Y6SnSe4 (yttrium tin selenide) (Cmcm, orthorhombic) was studied in r²SCAN+rVV10, where its states at the Fermi level per eV per atom of its element (Y 4d) equals 0.89, its states at the Fermi level per eV per atom of its element (Sn 5s) equals 0.012, its states at the Fermi level per eV per atom of its element (Sn 5p) equals 0.11 and its states at the Fermi level per eV per atom of its element (Se 4p) equals 0.074.
AuSbS (P2_13, cubic) was studied in DFT (r2SCAN), where its plasma frequency equals 3.03 eV, its rms Fermi velocity equals 3.49 ×10⁵ m/s and its resistivity times mean free path equals 21.1 ×10⁻¹⁶ Ω m².
D03 LaMg3 was studied in DFT (r2SCAN), where its nearest neighbours (La–Mg) equals 3.25 Å and its nearest neighbours (Mg–Mg) equals 3.25 Å.
Li3Y2AcS6 (lithium yttrium actinium sulfide) (C2/m, monoclinic) was studied in hybrid DFT (HSE06), where its calculated band gap equals 3.06 eV.
YTaGe (yttrium tantalum germanide) (I4/mmm, tetragonal) was studied in DFT (r2SCAN), where its shear modulus equals 57.4 GPa, its Young's modulus equals 146 GPa, its Poisson ratio equals 0.27, its density equals 8.98 g/cm³, its hydrostatic bulk modulus equals 107 GPa and its universal anisotropy index equals 2.9.
Within DFT (r2SCAN), CoRuAs6 (cobalt ruthenium arsenide) (C2/m, monoclinic) is found to have a mean Bader charge (Co) of 0.15 e, a mean Bader charge (Ru) of -0.02 e and a mean Bader charge (As) of -0.02 e.
Cu4Au5Al intermetallic (P4/mmm, tetragonal) was studied in DFT (r2SCAN), where its states at Fermi level with spin-orbit coupling equals 0.28 per eV per atom.
Within DFT (r2SCAN), Ca2Ni4ZnP3 (calcium nickel zinc phosphide) (P-4m2, tetragonal) is found to have an interband ε2 (3 eV) of 7.3 and an interband ε2 (5 eV) of 7.5.
RhSnSb (rhodium tin antimonide) (P2_1/c, monoclinic) was studied in hybrid DFT (HSE06), where its calculated band gap equals 0.00 eV.
Within DFT (r2SCAN), Mg2Au3Zn intermetallic (P4/mmm, tetragonal) is found to have a states at the Fermi level of 0.25 per eV per atom.
Within DFT (r2SCAN), ordered Ge0.4375Si0.5625 (P1, triclinic) is found to have an elastic constant (C44) of 57.9 GPa, an elastic constant (C55) of 67.2 GPa, an elastic constant (C66) of 57.9 GPa, an elastic constant (C14) of 13.3 GPa, an elastic constant (C15) of 0.0 GPa and an elastic constant (C16) of 0.0 GPa.
Within r²SCAN+rVV10, CaLa4Te5 (I4/m) is found to have an interband ε2 (3 eV) of 2.0 and an interband ε2 (5 eV) of 9.7.
Ca3Mn2Si3O12 (I4_1/a, tetragonal) was studied in r²SCAN+U, where its hole mass (in the ab plane) equals 31 m_e and its hole mass (along c) equals 49 m_e.
Ba3Pd8Au intermetallic (R3m, rhombohedral) was studied in DFT (r2SCAN), where its interband ε2 (3 eV) equals 12 and its interband ε2 (5 eV) equals 6.4.
Within r²SCAN+rVV10, Y6Ge2SbTe3 (C2/m, monoclinic) is found to have a daylight through a 10 nm film of 40 %, a width of hyperbolic range of 0.00 eV and a mean interband ε2 from 800 to 2500 nm of 3.2.
Within r²SCAN+rVV10, SrCaSn2Cl8 (P-1) is found to have an energy above hull of 58 meV/atom, a cohesive energy of 3.79 eV/atom, a density of 3.05 g/cm³ and a formation energy with spin-orbit coupling of -1.985 eV/atom.
ordered Ba0.5Ca0.5MoO4 (I-4m2, tetragonal) was studied in hybrid DFT (HSE06), where its calculated least direct gap equals 5.39 eV and its calculated band gap with spin-orbit coupling equals 5.31 eV.
Within DFT (r2SCAN), FeCoNi intermetallic (I4mm, tetragonal) is found to have a formation energy of -0.04 eV per atom.
Within r²SCAN+rVV10, K5SiP3 (Pnma) is found to have an energy above hull of 0.0 meV/atom, a cohesive energy of 2.78 eV/atom and a density of 1.98 g/cm³.
NaPaCl6 (sodium protactinium chloride) (R-3, rhombohedral) was studied in hybrid DFT (HSE06), where its calculated least direct gap equals 4.33 eV, its calculated band gap with spin-orbit coupling equals 4.13 eV and its calculated least direct gap with spin-orbit coupling equals 4.15 eV.
SmZnPO (R-3m, rhombohedral) was studied in DFT (r2SCAN), where its electron mass (in the ab plane) equals 0.68 m_e and its electron mass (along c) equals 1.6 m_e.
Within r²SCAN shifted to the HSE06 gap, BaPrSn2S6 (barium praseodymium tin sulfide) (Pmc2_1, orthorhombic) is found to have a refractive index at 589 nm (along a) of 2.95, a refractive index at 589 nm (along b) of 2.96 and a refractive index at 589 nm (along c) of 2.97.
Within DFT (r2SCAN), LiCuP3O9 (P2_12_12_1, orthorhombic) is found to have a nearest neighbours (P–O) of 1.48 Å, a nearest neighbours (Cu–O) of 1.95 Å and a nearest neighbours (Li–O) of 2.07 Å.
Within r²SCAN+rVV10 shifted to the HSE06 gap, C18H8Cl4O2 (C2/c) is found to have a refractive index at long wavelengths of 1.82, an electronic permittivity of 3.29, a refractive index at 589 nm of 1.86, a birefringence at long wavelengths of 0.288, a birefringence at 589 nm of 0.325 and a Abbe number of 23.